First-principles data

- bare Au(111), ordered monolayer of the phosphonic acid C8H19O3P (R-PO(OH)2 → RPO3* + H2, R = octyl), 3.92 molecules per nm², 2 per cell: optB88-vdW on rev-vdW-DF2 geometries (remark: not checked against measurements; without the herringbone reconstruction) reaction energy per molecule (from the uncoated surface and the gas, negative if favourable) 0.31 eV